First-principles data

According to PBEsol, Sn2BiSbSe5 (Cmc21) has a formation energy of -0.28 eV per atom.
According to AM05, Mg2VO3 (C2/m) (remark: doubtful: it includes the strain energy of another functional's geometry) has a formation energy of -2.44 eV per atom.
According to HSE06, cubic AlPt2Lu (Fm-3m) has a formation energy of -1.18 eV per atom.
At the SevenNet-0 (machine-learned potential) level, monoclinic Bi2Ba2O7 (C2/m) shows a formation energy of -1.55 eV per atom.
According to rev-vdW-DF2, triclinic CdZnMg2O4 (P1) (P1 order) (remark: doubtful: it includes the strain energy of another functional's geometry) has a formation energy of -2.09 eV per atom.
At the r2SCAN+rVV10 level, B2PSb (Pmc21) (remark: doubtful: it includes the strain energy of another functional's geometry) shows a formation energy of 0.02 eV per atom.
At the PET-MAD-S 1.6 (machine-learned potential) level, cubic WLuF6 (Fm-3m) shows a formation energy of -3.08 eV per atom.
At the HSE06+D3(BJ) level, monoclinic C14H8S2 (P2_1/c) shows a formation energy of 0.02 eV per atom.
At the MACE-MPA-0 (machine-learned potential) level, monoclinic ZrHfSeO5 (Pm) (remark: doubtful: it includes the strain energy of another functional's geometry) shows a formation energy of -2.37 eV per atom.
At the PBEsol level, CaCoPtSi2 (I-4m2) shows a formation energy of -0.81 eV per atom.
At the r2SCAN+D3(BJ) level, rhombohedral VSb3Te8 (R-3m) shows a formation energy of -0.15 eV per atom.
According to BEEF-vdW, cubic Hf7Te (Fm-3m) has a formation energy of -0.06 eV per atom.